Relaxed structures from a DFT study of Ga on Si's site near the interface of SiO2 on the polar faces of GaN

They can include metastable forms and reference structures, such as a clean host or a free molecule. Learned potentials proposed many of the starting structures, and made any amorphous part.

A periodic cell (Ga80H6N75O73Si32, net moment 1 μB), relaxed in r2SCAN:
266
Lattice="11.4786 0 0 -0.4415 11.4701 0 0.483 -0.349 25.1699" pbc="T T T"
N 2.297 8.854 0.447
N 8.469 7.214 0.478
N 4.594 11.118 0.616
N 9.378 4.192 0.706
N 3.221 5.739 0.731
N 0.119 6.486 0.734
N 5.413 8.014 0.691
N 6.248 4.89 0.759
N 10.706 9.572 0.837
N 7.72 10.359 0.834
N 1.881 0.462 0.866
N 10.309 1.198 0.918
N 7.191 1.931 0.912
N 1.006 3.473 0.868
N 4.105 2.731 0.991
Ga 4.072 9.351 1.23
Ga 8.014 5.45 1.269
Ga 1.879 7.066 1.287
Ga 10.249 7.742 1.262
Ga 7.201 8.551 1.321
Ga 1.023 10.092 1.341
Ga 6.757 0.115 1.401
Ga 3.715 0.887 1.367
Ga 11.118 4.745 1.381
Ga 4.995 6.209 1.389
Ga 0.559 1.707 1.522
Ga 8.969 2.441 1.45
Ga 5.877 3.194 1.546
Ga 2.758 4.004 1.463
Ga 9.446 10.895 1.505
N 4.078 9.316 3.229
N 3.666 0.89 3.346
N 11.133 4.723 3.335
N 8.044 5.499 3.263
N 4.973 6.256 3.328
N 1.887 7.045 3.267
N 10.236 7.775 3.253
N 7.177 8.536 3.277
N 1.009 10.069 3.297
N 6.739 0.119 3.357
N 0.571 1.676 3.439
N 8.936 2.439 3.401
N 2.754 3.979 3.394
N 9.4 10.845 3.427
N 5.855 3.193 3.458
Ga 0.107 6.523 3.921
Ga 8.488 7.263 3.95
Ga 5.401 8.05 3.938
Ga 2.337 8.814 3.949
Ga 1.901 0.374 3.987
Ga 10.272 1.17 4.038
Ga 7.175 1.898 4.029
Ga 4.071 2.676 4.027
Ga 0.985 3.473 4.018
Ga 9.358 4.242 3.976
Ga 6.3 4.999 4.002
Ga 3.205 5.772 3.977
Ga 10.727 9.54 3.96
Ga 7.617 10.31 3.987
Ga 4.529 11.077 3.977
N 1.877 0.37 5.939
N 0.977 3.453 5.948
N 9.348 4.237 5.927
N 3.212 5.758 5.925
N 0.11 6.514 5.894
N 8.474 7.27 5.914
N 5.401 8.043 5.91
N 2.331 8.819 5.907
N 10.726 9.549 5.912
N 7.604 10.31 5.942
N 4.522 11.079 5.936
N 10.263 1.157 5.981
N 7.149 1.905 5.965
N 4.058 2.68 5.977
N 6.277 4.997 5.952
Ga 11.126 4.722 6.546
Ga 1.89 7.036 6.534
Ga 10.242 7.779 6.54
Ga 6.723 0.117 6.597
Ga 3.634 0.875 6.59
Ga 0.573 1.659 6.581
Ga 8.913 2.442 6.554
Ga 5.837 3.208 6.584
Ga 2.732 3.984 6.576
Ga 8.029 5.499 6.607
Ga 4.965 6.274 6.614
Ga 7.153 8.536 6.606
Ga 4.09 9.303 6.6
Ga 0.998 10.066 6.595
Ga 9.385 10.81 6.55
N 3.621 0.873 8.544
N 0.578 1.646 8.537
N 8.887 2.436 8.48
N 5.819 3.215 8.536
N 2.696 3.99 8.518
N 11.116 4.698 8.492
N 1.911 7.042 8.466
N 10.223 7.774 8.489
N 9.392 10.798 8.493
N 6.719 0.118 8.551
N 8.003 5.484 8.569
N 4.964 6.278 8.589
N 7.145 8.534 8.577
N 4.094 9.304 8.558
N 0.99 10.065 8.571
Ga 10.235 1.155 9.022
Ga 0.133 6.513 8.995
Ga 4.025 2.702 9.088
Ga 9.342 4.199 9.144
Ga 1.876 0.37 9.243
Ga 7.133 1.919 9.162
Ga 0.952 3.436 9.195
Ga 3.187 5.752 9.194
Ga 8.473 7.257 9.206
Ga 2.336 8.796 9.211
Ga 10.702 9.526 9.182
Ga 7.633 10.325 9.181
Ga 4.511 11.082 9.211
Ga 6.237 4.976 9.269
Ga 5.388 8.054 9.312
N 10.195 1.165 10.898
N 0.187 6.513 10.867
N 3.959 2.733 10.975
N 7.098 1.923 11.114
N 9.332 4.177 11.084
N 3.194 5.727 11.135
N 7.693 10.344 11.124
N 0.876 3.401 11.216
N 8.477 7.216 11.182
N 2.355 8.808 11.153
N 10.704 9.468 11.19
N 4.5 11.116 11.169
N 1.885 0.367 11.312
N 6.189 4.945 11.302
N 5.391 8.092 11.328
Ga 11.089 4.814 11.589
Ga 3.718 1.006 11.727
Ga 0.396 1.545 11.726
Ga 8.892 2.387 11.685
Ga 5.696 3.095 11.749
Ga 1.86 6.998 11.744
Ga 10.305 7.591 11.662
Ga 9.483 10.887 11.658
Ga 6.75 0.123 11.759
Ga 2.686 3.955 11.816
Ga 8.002 5.412 11.812
Ga 4.883 6.287 11.95
Ga 7.229 8.575 11.862
Ga 0.983 9.983 11.875
Ga 4.032 9.406 11.987
O 10.683 6.002 13.057
O 10.998 0.356 13.173
O 4.93 2.018 13.223
H 2.701 3.833 13.341
O 8.904 1.927 13.448
O 6.206 11.09 13.475
O 8.256 5.174 13.602
O 7.561 8.777 13.641
O 0.9 9.404 13.629
O 4.67 6.467 13.798
O 3.499 9.809 13.826
H 1.983 7.122 14.073
Si 9.823 0.87 14.239
Si 9.697 5.468 14.239
Si 7.164 10.163 14.386
Si 2.169 9.292 14.591
O 8.57 10.999 14.662
Si 5.06 2.418 14.811
O 5.973 3.796 14.781
O 2.486 7.578 14.833
O 10.332 4.141 14.884
Si 3.822 6.47 15.139
O 2.864 5.187 15.317
O 9.725 6.682 15.299
O 3.571 2.677 15.422
O 10.511 1.578 15.522
O 5.769 1.325 15.726
O 6.298 9.903 15.731
O 1.033 3.227 15.808
O 7.274 6.057 15.93
Si 10.909 3.086 15.956
Si 2.537 3.759 16.017
Si 6.748 4.496 16.028
O 1.81 9.708 16.112
Ga 5.135 11.112 16.242
Si 8.563 6.991 16.357
O 4.576 6.866 16.529
O 8.441 8.595 16.506
O 7.922 3.528 16.56
O 10.753 9.927 16.726
O 5.6 4.572 17.187
Si 9.258 9.723 17.337
Si 0.753 9.644 17.365
O 10.302 3.348 17.454
O 3.975 10.767 17.54
O 8.346 11.057 17.514
O 2.672 4 17.585
Si 5.217 6.015 17.821
O 9.059 6.493 17.811
Si 8.738 3.289 17.951
O 0.77 8.19 18.127
O 1.107 10.803 18.455
O 8.382 1.882 18.645
O 6.549 6.529 18.629
O 6.482 0.035 18.814
Si 8.067 0.31 18.794
Si 2.763 4.843 18.945
O 4.05 5.835 18.907
O 9.543 9.254 18.869
Si 4.879 -0.239 19.017
O 8.27 4.413 19.037
Si 8.077 6.03 19.008
O 1.468 5.793 19.163
O 4.204 1.193 19.406
Si 1.043 7.328 19.498
Si 1.299 -0.134 19.98
O 2.984 3.684 20.028
O 4.092 10.025 20.07
O 1.759 1.401 20.202
O 2.294 8.034 20.237
Si 9.512 10.157 20.224
O 8.226 11.135 20.158
Si 3.224 2.115 20.329
O 10.779 11.149 20.343
O 8.571 6.693 20.385
O 11.21 7.225 20.476
Si 2.899 9.356 20.958
O 1.713 10.457 21.026
Si 9.769 7.426 21.204
O 9.487 9.021 21.362
O 3.95 2.218 21.761
O 5.372 0.05 22.346
O 3.246 8.917 22.485
O 9.659 6.798 22.724
Si 4.85 1.474 22.855
O 5.739 8.96 23.414
O 4.929 4.467 23.518
O 11.046 4.63 23.541
O 1.118 7.647 23.511
O 6.065 2.235 23.62
O 9.804 2.243 23.612
O 8.369 4.425 23.631
O 2.334 5.039 23.571
O 6.989 6.577 23.637
O 1.139 1.196 23.742
O 7.798 -0.241 23.796
O 4.286 6.904 23.807
Si 2.285 8.698 23.797
O 8.352 8.652 23.79
Ga 5.612 10.697 23.796
O 9.928 10.668 23.822
Ga 0.775 5.9 23.949
Si 8.552 7.064 23.891
O 1.64 10.199 23.875
O 3.723 1.002 23.992
Ga 6.613 4.009 23.989
Ga 10.87 0.906 24.118
Si 9.796 3.78 24.052
Si 3.784 5.377 24.104
Si 5.745 7.556 24.09
Si 8.46 10.179 24.234
Si 2.317 0.272 24.279
H 1.505 3.068 25.015
H 11.137 9.346 24.99
H 7.636 1.552 25.056
H 4.668 2.413 25.147

A periodic cell (Ga80H6N75O73Si32, net moment 1 μB), relaxed in HSE06:
266
Lattice="11.4786 0 0 -0.4415 11.4701 0 0.483 -0.349 25.1699" pbc="T T T"
N 8.464 7.219 0.505
N 2.302 8.862 0.454
N 4.596 11.129 0.617
N 9.385 4.199 0.707
N 3.225 5.747 0.727
N 0.122 6.493 0.733
N 5.414 8.027 0.699
N 6.25 4.897 0.753
N 10.713 9.58 0.836
N 1.895 0.478 0.862
N 10.315 1.205 0.914
N 7.199 1.941 0.906
N 1.013 3.484 0.86
N 7.723 10.367 0.856
N 4.113 2.737 0.975
Ga 4.075 9.363 1.224
Ga 8.016 5.449 1.264
Ga 1.883 7.075 1.276
Ga 10.258 7.751 1.257
Ga 7.203 8.56 1.324
Ga 1.031 10.106 1.326
Ga 6.761 0.128 1.39
Ga 3.723 0.899 1.361
Ga 8.979 2.448 1.439
Ga 2.767 4.009 1.444
Ga 11.125 4.753 1.371
Ga 5 6.217 1.376
Ga 0.565 1.719 1.504
Ga 5.882 3.201 1.529
Ga 9.457 10.905 1.497
N 10.255 7.788 3.247
N 4.094 9.33 3.224
N 6.755 0.134 3.348
N 3.682 0.904 3.339
N 11.15 4.736 3.327
N 8.062 5.509 3.256
N 4.988 6.269 3.317
N 1.902 7.06 3.257
N 7.193 8.547 3.278
N 1.026 10.083 3.286
N 0.586 1.691 3.423
N 8.955 2.452 3.391
N 5.871 3.205 3.441
N 2.77 3.992 3.377
N 9.422 10.859 3.42
Ga 0.125 6.535 3.904
Ga 8.51 7.273 3.933
Ga 5.417 8.062 3.92
Ga 2.352 8.829 3.932
Ga 10.747 9.553 3.944
Ga 1.915 0.39 3.965
Ga 10.292 1.184 4.021
Ga 7.194 1.914 4.007
Ga 4.088 2.693 4.004
Ga 1.003 3.487 3.999
Ga 9.378 4.254 3.962
Ga 6.319 5.011 3.978
Ga 3.22 5.784 3.952
Ga 7.639 10.326 3.965
Ga 4.547 11.092 3.959
N 1.901 0.39 5.918
N 7.18 1.926 5.941
N 1.003 3.471 5.93
N 9.379 4.254 5.912
N 6.309 5.011 5.925
N 3.234 5.774 5.899
N 0.137 6.53 5.878
N 8.512 7.284 5.896
N 5.431 8.059 5.893
N 2.357 8.837 5.895
N 10.756 9.565 5.896
N 7.64 10.33 5.919
N 4.55 11.098 5.921
N 10.293 1.174 5.966
N 4.083 2.703 5.954
Ga 8.945 2.461 6.532
Ga 11.155 4.741 6.528
Ga 1.914 7.05 6.507
Ga 10.278 7.798 6.525
Ga 9.421 10.828 6.529
Ga 6.761 0.138 6.557
Ga 3.657 0.901 6.551
Ga 0.602 1.68 6.561
Ga 5.865 3.225 6.552
Ga 2.756 4.003 6.552
Ga 8.059 5.515 6.583
Ga 4.992 6.281 6.568
Ga 7.194 8.554 6.56
Ga 4.12 9.321 6.567
Ga 1.023 10.09 6.57
N 1.94 7.059 8.442
N 6.772 0.145 8.508
N 3.65 0.905 8.501
N 0.618 1.671 8.518
N 8.929 2.458 8.458
N 5.855 3.233 8.501
N 2.725 4.016 8.493
N 11.152 4.723 8.474
N 8.04 5.506 8.545
N 4.998 6.279 8.535
N 10.275 7.8 8.477
N 7.207 8.557 8.524
N 4.138 9.323 8.541
N 1.026 10.097 8.549
N 9.443 10.817 8.473
Ga 10.277 1.176 8.999
Ga 0.168 6.528 8.992
Ga 7.173 1.947 9.126
Ga 4.059 2.731 9.051
Ga 9.382 4.222 9.12
Ga 2.353 8.815 9.143
Ga 7.682 10.349 9.14
Ga 4.558 11.141 9.118
Ga 1.918 0.401 9.226
Ga 0.984 3.461 9.179
Ga 6.274 4.988 9.233
Ga 3.225 5.775 9.163
Ga 8.524 7.279 9.172
Ga 5.468 8.037 9.197
Ga 10.749 9.55 9.181
N 10.243 1.188 10.872
N 3.995 2.764 10.931
N 0.232 6.531 10.869
N 7.134 1.954 11.076
N 9.371 4.206 11.058
N 3.238 5.767 11.101
N 8.533 7.251 11.138
N 2.4 8.838 11.11
N 7.754 10.373 11.075
N 4.553 11.17 11.089
N 0.906 3.43 11.2
N 5.495 8.064 11.218
N 10.783 9.494 11.207
N 1.943 0.408 11.293
N 6.224 4.963 11.258
Ga 4.164 9.378 11.511
Ga 8.933 2.413 11.648
Ga 11.116 4.841 11.598
Ga 9.539 10.914 11.649
Ga 6.818 0.154 11.709
Ga 3.769 1.055 11.737
Ga 0.438 1.572 11.704
Ga 5.727 3.118 11.716
Ga 1.907 7.02 11.741
Ga 10.351 7.614 11.653
Ga 2.724 3.988 11.773
Ga 8.037 5.448 11.758
Ga 7.307 8.615 11.828
Ga 4.927 6.288 11.93
Ga 1.066 10.042 11.895
O 11.008 0.372 13.148
O 10.681 6.032 13.065
O 4.894 2.04 13.173
H 2.747 3.916 13.302
O 8.942 1.963 13.403
O 6.215 11.117 13.4
O 8.228 5.282 13.545
O 7.603 8.849 13.593
O 1.174 9.581 13.66
O 4.712 6.499 13.771
H 2.101 7.397 14.146
Si 9.835 0.903 14.217
Si 9.645 5.541 14.236
Si 7.151 10.216 14.365
O 3.513 10.364 14.637
O 8.558 11.059 14.64
Si 4.975 2.395 14.796
O 5.971 3.719 14.814
O 2.692 7.806 14.835
O 10.186 4.199 14.925
Si 2.201 9.52 14.876
Si 3.88 6.543 15.127
O 3.48 2.807 15.306
O 2.814 5.338 15.264
O 9.656 6.752 15.301
O 10.546 1.632 15.469
O 5.535 1.239 15.695
O 0.961 3.4 15.742
O 6.265 9.956 15.661
Si 10.857 3.148 15.945
Si 2.48 3.891 15.942
Ga 4.772 10.935 15.918
O 7.303 5.9 15.979
Si 6.719 4.366 16.1
O 1.537 9.622 16.313
Si 8.517 6.917 16.42
O 4.643 6.827 16.533
O 7.848 3.364 16.649
O 8.258 8.491 16.648
O 10.523 9.873 16.837
O 5.556 4.499 17.23
O 10.267 3.317 17.459
O 2.634 4.091 17.509
Si 0.491 9.602 17.53
Si 9.042 9.649 17.463
O 4.024 10.643 17.536
O 8.127 10.964 17.634
Si 5.21 5.957 17.846
O 9.065 6.399 17.848
Si 8.723 3.196 18.011
O 0.56 8.156 18.278
O 0.868 10.792 18.567
O 6.548 6.443 18.656
O 8.433 1.807 18.752
Si 7.942 0.278 18.922
Si 2.718 4.832 18.924
O 4.021 5.808 18.916
Si 8.073 5.947 19.044
O 9.406 9.214 18.987
Si 4.357 11.2 18.984
O 6.364 0.15 19.052
O 8.26 4.336 19.082
O 1.425 5.77 19.19
O 3.986 1.116 19.307
Si 0.969 7.276 19.584
O 2.88 3.618 19.95
Si 1.164 -0.161 20.103
O 3.991 10.02 20.077
O 1.651 1.362 20.34
Si 3.131 2.062 20.299
O 2.239 7.99 20.274
Si 9.398 10.119 20.338
O 8.113 11.083 20.278
O 8.549 6.614 20.426
O 10.656 11.116 20.515
O 11.178 7.135 20.602
Si 2.833 9.332 20.964
O 1.612 10.388 21.076
Si 9.719 7.367 21.259
O 9.416 8.949 21.441
O 3.967 2.202 21.674
O 5.36 0.055 22.356
O 3.223 8.903 22.488
Si 4.836 1.489 22.813
O 9.624 6.761 22.784
O 5.728 8.967 23.425
O 4.929 4.496 23.508
O 1.105 7.661 23.549
O 9.798 2.247 23.623
O 6.041 2.258 23.586
O 8.368 4.424 23.649
O 11.054 4.621 23.55
O 2.336 5.057 23.572
O 6.972 6.574 23.663
O 7.794 -0.241 23.827
O 1.127 1.191 23.755
O 4.278 6.923 23.825
O 8.321 8.644 23.841
Si 2.283 8.702 23.805
Ga 5.608 10.707 23.789
O 9.914 10.658 23.845
Ga 0.772 5.905 23.942
Si 8.527 7.058 23.932
O 1.657 10.209 23.897
O 3.702 1.047 23.958
Ga 6.606 4.017 23.97
Ga 10.859 0.9 24.107
Si 9.797 3.783 24.054
Si 3.784 5.395 24.1
Si 5.738 7.568 24.1
Si 2.322 0.287 24.274
Si 8.45 10.174 24.258
H 1.507 3.079 25.008
H 11.142 9.352 24.992
H 7.651 1.557 25.052
H 4.675 2.404 25.131

A periodic cell (Ga80H6N75O73Si32, charge -1), relaxed in HSE06:
266
Lattice="11.4786 0 0 -0.4415 11.4701 0 0.483 -0.349 25.1699" pbc="T T T"
N 8.465 7.218 0.505
N 2.302 8.863 0.451
N 4.595 11.128 0.617
N 9.383 4.197 0.708
N 3.225 5.747 0.725
N 0.121 6.492 0.73
N 5.414 8.025 0.697
N 6.249 4.895 0.751
N 10.711 9.578 0.837
N 1.893 0.477 0.862
N 10.314 1.204 0.915
N 7.197 1.939 0.907
N 1.012 3.482 0.859
N 7.722 10.367 0.857
N 4.111 2.735 0.973
Ga 4.074 9.362 1.225
Ga 8.015 5.449 1.266
Ga 1.882 7.076 1.275
Ga 10.257 7.749 1.26
Ga 7.203 8.558 1.326
Ga 1.03 10.105 1.327
Ga 6.759 0.126 1.394
Ga 3.721 0.897 1.363
Ga 8.977 2.446 1.443
Ga 2.766 4.009 1.444
Ga 11.124 4.752 1.371
Ga 4.999 6.216 1.377
Ga 0.564 1.717 1.507
Ga 5.88 3.2 1.53
Ga 9.456 10.903 1.5
N 10.253 7.785 3.247
N 4.092 9.327 3.223
N 6.752 0.13 3.35
N 3.68 0.9 3.339
N 11.148 4.733 3.325
N 8.06 5.506 3.255
N 4.987 6.266 3.315
N 1.901 7.057 3.254
N 7.191 8.544 3.278
N 1.024 10.08 3.285
N 0.585 1.687 3.424
N 8.952 2.448 3.391
N 5.869 3.202 3.44
N 2.768 3.988 3.374
N 9.42 10.855 3.421
Ga 0.123 6.532 3.908
Ga 8.508 7.27 3.938
Ga 5.415 8.059 3.925
Ga 2.35 8.825 3.937
Ga 1.913 0.386 3.972
Ga 10.29 1.181 4.028
Ga 7.191 1.91 4.013
Ga 4.085 2.689 4.009
Ga 1.001 3.483 4.003
Ga 9.376 4.251 3.966
Ga 6.316 5.007 3.982
Ga 3.218 5.781 3.955
Ga 10.745 9.55 3.95
Ga 7.637 10.323 3.972
Ga 4.544 11.088 3.965
N 1.898 0.383 5.92
N 7.176 1.921 5.943
N 1.001 3.465 5.93
N 9.375 4.249 5.911
N 6.306 5.006 5.925
N 3.232 5.768 5.897
N 0.133 6.525 5.875
N 8.507 7.279 5.896
N 5.427 8.055 5.892
N 2.354 8.832 5.893
N 10.754 9.56 5.897
N 7.637 10.326 5.921
N 4.546 11.092 5.922
N 10.291 1.169 5.968
N 4.08 2.696 5.954
Ga 8.942 2.455 6.538
Ga 11.152 4.735 6.534
Ga 1.911 7.045 6.512
Ga 10.275 7.793 6.533
Ga 9.419 10.822 6.539
Ga 6.756 0.132 6.567
Ga 3.654 0.894 6.563
Ga 0.601 1.674 6.573
Ga 5.86 3.22 6.561
Ga 2.754 3.997 6.561
Ga 8.055 5.51 6.59
Ga 4.988 6.277 6.576
Ga 7.189 8.549 6.569
Ga 4.115 9.315 6.58
Ga 1.022 10.083 6.585
N 1.936 7.05 8.435
N 6.765 0.138 8.513
N 3.646 0.895 8.506
N 0.617 1.662 8.523
N 8.925 2.45 8.459
N 5.847 3.227 8.502
N 2.722 4.007 8.494
N 11.147 4.713 8.472
N 8.034 5.501 8.545
N 4.996 6.275 8.532
N 10.269 7.794 8.476
N 7.2 8.552 8.525
N 4.132 9.315 8.544
N 9.441 10.809 8.476
N 1.026 10.087 8.556
Ga 10.275 1.168 9.009
Ga 0.166 6.521 9.001
Ga 7.167 1.943 9.133
Ga 4.052 2.72 9.068
Ga 9.377 4.217 9.126
Ga 7.679 10.342 9.148
Ga 4.55 11.13 9.138
Ga 1.917 0.389 9.25
Ga 0.98 3.454 9.192
Ga 6.266 4.984 9.245
Ga 3.222 5.77 9.175
Ga 8.519 7.276 9.182
Ga 5.461 8.031 9.217
Ga 2.348 8.796 9.167
Ga 10.749 9.54 9.2
N 10.24 1.179 10.877
N 3.987 2.747 10.943
N 0.23 6.525 10.862
N 7.13 1.951 11.075
N 9.363 4.2 11.058
N 3.238 5.761 11.087
N 8.523 7.251 11.14
N 2.394 8.802 11.116
N 7.75 10.369 11.076
N 4.543 11.156 11.103
N 0.898 3.423 11.203
N 5.489 8.059 11.226
N 10.78 9.483 11.213
N 1.941 0.394 11.301
N 6.218 4.956 11.252
Ga 4.144 9.36 11.54
Ga 11.111 4.844 11.597
Ga 6.812 0.15 11.705
Ga 0.436 1.559 11.714
Ga 8.929 2.408 11.652
Ga 5.719 3.115 11.728
Ga 10.351 7.597 11.666
Ga 9.538 10.902 11.661
Ga 3.767 1.043 11.783
Ga 2.723 3.994 11.779
Ga 8.026 5.446 11.762
Ga 1.906 6.991 11.788
Ga 7.297 8.613 11.842
Ga 1.073 10.017 11.932
Ga 4.912 6.274 11.965
O 10.626 6.04 13.04
O 10.994 0.359 13.15
O 4.896 2.057 13.185
H 2.729 3.936 13.306
H 1.696 6.831 13.291
O 8.952 1.974 13.407
O 6.234 11.177 13.409
O 8.198 5.295 13.549
O 7.598 8.893 13.598
O 1.198 9.541 13.66
O 4.74 6.436 13.778
Si 9.839 0.914 14.228
Si 9.618 5.557 14.234
Si 7.138 10.254 14.381
O 3.41 10.59 14.588
O 8.55 11.087 14.679
Si 4.97 2.435 14.81
O 6.005 3.724 14.819
O 10.162 4.216 14.922
Si 2.279 9.474 14.858
O 3.032 8.036 14.956
Si 3.868 6.676 15.122
O 3.486 2.906 15.284
O 2.79 5.455 15.305
O 9.65 6.773 15.293
O 10.582 1.659 15.452
O 5.512 1.286 15.728
O 0.969 3.473 15.711
O 6.221 9.998 15.652
Si 10.88 3.179 15.928
Si 2.485 3.995 15.921
Ga 4.706 10.976 15.872
O 7.345 5.867 16.009
Si 6.743 4.341 16.12
O 1.523 9.664 16.272
Si 8.527 6.918 16.433
O 4.734 6.767 16.532
O 7.883 3.332 16.648
O 8.241 8.49 16.655
O 10.512 9.875 16.849
O 5.614 4.446 17.282
O 10.303 3.321 17.453
O 2.63 4.096 17.506
Si 0.512 9.617 17.491
Si 9.037 9.642 17.469
O 4.035 10.663 17.532
O 8.12 10.956 17.645
Si 5.244 5.927 17.839
O 9.098 6.417 17.861
Si 8.761 3.186 18.006
O 0.572 8.179 18.275
O 0.872 10.801 18.553
O 6.577 6.418 18.676
O 8.477 1.801 18.763
Si 7.95 0.282 18.928
Si 2.735 4.842 18.912
O 4.053 5.79 18.922
Si 4.808 -0.252 18.972
Si 8.102 5.939 19.045
O 9.388 9.2 18.996
O 6.37 0.181 19.071
O 8.31 4.33 19.078
O 1.448 5.788 19.191
O 3.988 1.129 19.31
Si 0.988 7.295 19.569
O 2.874 3.627 19.951
Si 1.167 -0.159 20.083
O 4.005 10.041 20.078
O 1.645 1.368 20.333
Si 3.123 2.072 20.29
O 2.254 8.005 20.273
Si 9.4 10.114 20.335
O 8.116 11.081 20.288
O 8.577 6.596 20.438
O 10.661 11.108 20.508
O 11.202 7.149 20.604
Si 2.842 9.35 20.954
O 1.62 10.404 21.07
Si 9.741 7.369 21.256
O 9.425 8.949 21.448
O 3.952 2.203 21.678
O 5.361 0.058 22.357
O 3.226 8.921 22.487
Si 4.828 1.49 22.807
O 9.642 6.768 22.792
O 5.732 8.97 23.428
O 4.931 4.501 23.507
O 1.109 7.661 23.547
O 9.795 2.244 23.625
O 6.033 2.259 23.585
O 8.367 4.422 23.648
O 11.057 4.615 23.553
O 2.336 5.06 23.573
O 6.978 6.576 23.661
O 7.793 -0.239 23.83
O 1.125 1.196 23.76
O 4.281 6.926 23.823
O 8.321 8.646 23.843
Si 2.283 8.708 23.797
Ga 5.606 10.711 23.788
O 9.913 10.659 23.848
Ga 0.77 5.907 23.938
Si 8.534 7.061 23.929
O 1.645 10.209 23.899
O 3.701 1.041 23.959
Ga 6.606 4.015 23.968
Ga 10.859 0.9 24.108
Si 9.796 3.781 24.055
Si 3.785 5.398 24.099
Si 5.742 7.569 24.098
Si 2.319 0.287 24.274
Si 8.448 10.176 24.259
H 1.504 3.075 25.008
H 11.141 9.35 24.992
H 7.65 1.554 25.053
H 4.676 2.4 25.129
